{"formula": "As2S2Se", "sg": "R-3m, #166", "case": "(0001) in-plane biaxial strain of +0.75%", "xc": "r²SCAN", "hole eff. mass (directional harmonic avg.) [m_0]": 0.568}
{"formula": "ZrHf2Pb2O8", "sg": "C2/m, #12", "xc": "rSCAN", "hole eff. mass (directional harmonic avg.) [m_0]": 0.772, "median energy of optical transitions [eV]": 7.478}
{"formula": "Zn2RbI5", "sg": "C2, #5", "xc": "GGA-PBEsol", "hole eff. mass (directional harmonic avg.) [m_0]": 0.932}
{"formula": "TiZr3HfO10", "sg": "R3m, #160", "xc": "r²SCAN", "hole eff. mass (directional harmonic avg.) [m_0]": 0.874}
{"formula": "CuCdAlSe3", "sg": "Cm", "xc": "revTPSS", "remark": "doubtful", "hole eff. mass (directional harmonic avg.) [m_0]": 0.241}
{"formula": "BaSrZrTiO6", "sg": "F-43m", "xc": "rev-vdW-DF2", "remark": "doubtful", "hole eff. mass (directional harmonic avg.) [m_0]": 1.178}
{"formula": "COTe", "sg": "R3m, #160", "case": "+2% uniaxial deformation along [11-20], cell otherwise fixed", "xc": "r2SCAN+D3(BJ)", "remark": "doubtful", "hole eff. mass (directional harmonic avg.) [m_0]": 1.593}
{"formula": "InAl3Ga4As6Sb2", "sg": "Cm, #8", "case": "+2.4% uniaxial deformation along [100], cell otherwise fixed", "xc": "r²SCAN", "hole eff. mass (directional harmonic avg.) [m_0]": 0.150, "E(ε) − E(0) [meV/atom]": 5.300, "σ_uniaxial (tensile > 0) [GPa]": 2.849}
{"formula": "NaBiTi2O6", "sg": "C2/m", "xc": "GGA-PBEsol", "remark": "doubtful", "hole eff. mass (directional harmonic avg.) [m_0]": 1.439}
{"formula": "monoclinic AlNbO4", "sg": "C2/m", "xc": "r2SCAN+D3(BJ)", "remark": "doubtful", "hole eff. mass (directional harmonic avg.) [m_0]": 2.916}
{"formula": "GaInBa2O5", "sg": "Cm, #8", "case": "under biaxial strain of +1% in the (001) plane, other dimensions fixed", "xc": "GGA-PBEsol", "remark": "doubtful", "hole eff. mass (directional harmonic avg.) [m_0]": 3.873}
{"formula": "CH3F2NOS", "sg": "P-1, #2", "case": "1 GPa", "xc": "HSE06+D3(BJ)", "remark": "doubtful", "hole eff. mass (directional harmonic avg.) [m_0]": 5.715}
{"formula": "CuAg2F4", "sg": "Cmce, #64", "case": "(001) in-plane biaxial strain of +1%", "xc": "r²SCAN", "hole eff. mass (directional harmonic avg.) [m_0]": 1.748, "highest spin moment of any atom [μ_B]": 0.716, "E(ε) − E(0) [meV/atom]": 0.587, "mean biaxial stress (tension positive) [GPa]": 0.725}
{"formula": "TiGeO4", "sg": "I-4, #82", "xc": "HSE", "remark": "doubtful", "hole eff. mass (directional harmonic avg.) [m_0]": 2.989}
{"formula": "SnHf2S2Se4", "sg": "P3m1, #156", "case": "3 GPa", "xc": "r2SCAN+D3(BJ)", "hole eff. mass (directional harmonic avg.) [m_0]": 0.291}
{"formula": "C6H3Cl2NO2", "sg": "P2_1/m, #11", "case": "2 GPa", "xc": "HSE06+D3(BJ)", "remark": "doubtful", "hole eff. mass (directional harmonic avg.) [m_0]": 3.178}
{"formula": "Cd5S4Te", "sg": "I-4, #82", "xc": "r²SCAN", "hole eff. mass (directional harmonic avg.) [m_0]": 0.339}
{"formula": "MgAg2ZrSe4", "sg": "I-4", "case": "+1.2% biaxial strain in the (001) plane", "xc": "DFT-LDA", "hole eff. mass (directional harmonic avg.) [m_0]": 1.028}
{"formula": "AlLiSe2", "sg": "I-42d, #122", "case": "uniaxial [100] strain of -0.8%", "xc": "DFT-LDA", "hole eff. mass (directional harmonic avg.) [m_0]": 0.523, "E(ε) − E(0) [meV/atom]": 0.157, "σ_uniaxial (tensile > 0) [GPa]": -0.262}
{"formula": "UO3", "sg": "P6/mmm, #191", "xc": "r²SCAN", "hole eff. mass (directional harmonic avg.) [m_0]": 0.805, "median energy of optical transitions [eV]": 3.571}
{"formula": "4H-GeC", "xc": "r²SCAN", "hole eff. mass (directional harmonic avg.) [m_0]": 0.436}
{"formula": "orthorhombic-I ZrO2", "sg": "Pbca, #61", "xc": "r²SCAN", "hole eff. mass (directional harmonic avg.) [m_0]": 2.187}
{"formula": "Sc2CF2", "sg": "R-3m, #166", "xc": "DFT-LDA", "remark": "doubtful", "hole eff. mass (directional harmonic avg.) [m_0]": 0.999}
{"formula": "Pb2CdBr6", "sg": "P-31m", "xc": "r2SCAN+rVV10", "hole eff. mass (directional harmonic avg.) [m_0]": 0.800}